Computed values

With r²SCAN+rVV10, we obtain for ruthenocene on a clean copper (100) surface (intact molecule, surface coverage 0.99 nm^-2) (remark: partly dissociated, with a bond stretched by over 18%) a d_min(Ru_ads-Cu_surf) of 2.56 Å, a d_min(C_ads-Cu_surf) of 2.08 Å, a largest Ru-C bond length change, adsorbed minus free molecule of 2.608 Å, a largest C-H bond length change, adsorbed minus free molecule of 0.052 Å and a maximum change in C–C bond length upon adsorption of 0.019 Å.